Simulation summary

According to r2SCAN+rVV10, CF$_{4}$ on Cl-terminated Si(111), all top-layer Si dangling bonds capped by Cl (coverage 0.87 per nm², intact) has a shortest nonbonded F···Cl distance between adsorbate F and surface Cl of 3.35 Å and a largest C-F bond length change upon adsorption of 0.000 Å.